At the optB88-vdW level, Sn8AuCuNi2 [P4/mmm] ((1+1) SL) shows a density of states within about 0.4 eV of the Fermi level of 0.437 states/eV per atom.

At the SevenNet-0 (machine-learned potential) level, Zr2SrBaAs4 [P-6m2] ((1+1) SL) shows an elastic Debye temperature of 230.1 K.